First-principles data

With r2SCAN, we obtain for B1 RbF a calculated Eg^dir of 6.474 eV. In the lab, RbF (Fm-3m) shows a band gap of 10.3 eV (rock salt, mostly low-temperature values).